Calculations on the (Al$_{\mathrm{Si}}$ + H$_{\mathrm{i}}$) complex in N$_2$OSi$_2$ (space group No. 36) (charge +1, spin 1/2, about C1 symmetry, nucleus: H with 1 N at 1.03 Å, part of the defect, 3.11 Å from the atom with the most spin) with HSE06 hybrid DFT yield a ¹H principal hyperfine coupling constant (smallest in magnitude) of -2.04 MHz, an intermediate-magnitude principal value of the ¹H hyperfine tensor of -2.22 MHz and a largest-magnitude eigenvalue of A(¹H) of 3.26 MHz.
Calculations on a vacancy of Si next to interstitial H in 4H-SiC (space group P63mc) (4H polytype, charge -1, spin 1, on the hexagonal site of Si, about C3v symmetry, nucleus: H with 1 C at 1.10 Å, part of the defect, 2.49 Å from the atom with the most spin) with HSE06 hybrid DFT yield a ¹H principal hyperfine coupling constant (smallest in magnitude) of -0.15 MHz, an intermediate-magnitude principal value of the ¹H hyperfine tensor of -0.15 MHz and a largest-magnitude eigenvalue of A(¹H) of 1.39 MHz.
Calculations on the (Ti$_{\mathrm{Hf}}$ + H$_{\mathrm{i}}$) complex in monoclinic HfO$_2$ (charge 0, spin 1/2, about C1 symmetry, nucleus: H with 1 O at 0.99 Å and 1 Ti at 2.20 Å, part of the defect, 2.2 Å from the atom with the most spin) with HSE06 hybrid DFT yield a ¹H principal hyperfine coupling constant (smallest in magnitude) of -1.82 MHz, an intermediate-magnitude principal value of the ¹H hyperfine tensor of -2.55 MHz and a largest-magnitude eigenvalue of A(¹H) of 20.3 MHz.
Calculations on the (v$_{\mathrm{O}}$ + H$_{\mathrm{i}}$) complex in α-Al$_2$O$_3$ (space group No. 167) (charge 0, spin 1/2, about C1 symmetry, nucleus: H with 2 Al at 1.65 to 1.81 Å, part of the defect, 2.26 Å from the atom with the most spin) with HSE06 hybrid DFT (remark: this charge is never the stable one) yield a ¹H principal hyperfine coupling constant (smallest in magnitude) of 28.2 MHz, an intermediate-magnitude principal value of the ¹H hyperfine tensor of 30.5 MHz and a largest-magnitude eigenvalue of A(¹H) of 91.1 MHz.
Calculations on the point defect H$_{\mathrm{i}}$ in c-BN (charge 0, spin 1/2, about C3v symmetry, nucleus: H with 1 N at 1.05 Å and 1 B at 1.31 Å, part of the defect, 1.31 Å from the atom with the most spin) with HSE06 hybrid DFT yield a ¹H principal hyperfine coupling constant (smallest in magnitude) of -40.9 MHz, an intermediate-magnitude principal value of the ¹H hyperfine tensor of -40.9 MHz and a largest-magnitude eigenvalue of A(¹H) of 127 MHz.